Calculated properties

Crystal, Space group, System, Theory, Remark, Result
tetragonal ordered In0.5Ga0.125Al0.375Sb, I-4m2, -, r²SCAN, -, hole effective mass (harmonic mean over directions) 0.094 m_e
trigonal YPd2AlGa2, P-3m1, -, r²SCAN, -, D(E) averaged from about 0.2 eV below to about 0.2 eV above E_F 0.456 states/eV per atom; direction-averaged Drude plasma frequency 5.532 eV; Drude ħω_p (ab-plane component) 5.921 eV; c-axis unscreened plasma energy 4.655 eV; ⟨ρλ⟩ (orientational average) 11.21 10⁻¹⁶ Ω m²; resistivity–mean free path product in the basal plane 9.951 10⁻¹⁶ Ω m²
triclinic GaBrI2, P-1, at 4 GPa, SevenNet-0+D3(BJ) (machine-learned potential), -, frequency of the lowest Γ-point optical mode (negative values denote imaginary frequencies) 34.76 cm⁻¹
triclinic C2ClNO, P-1, -, PET-OMAD-S+D3(BJ) (machine-learned potential), without LO-TO splitting, top zone-centre optical mode 2259 cm⁻¹
rhombohedral VMo2P3, R32, -, r²SCAN, -, heat of formation -0.76 eV atom⁻¹
rhombohedral MgLu2HfO6, R-3, -, r2SCAN-L, doubtful, hole effective mass (harmonic mean over directions) 3.255 m_e
RuRhPtAl3, Amm2, -, r²SCAN, -, theoretical bandgap energy 0.00 eV
rhombohedral KSbTe2, R-3m, -, r²SCAN, without LO-TO splitting, top zone-centre optical mode 155 cm⁻¹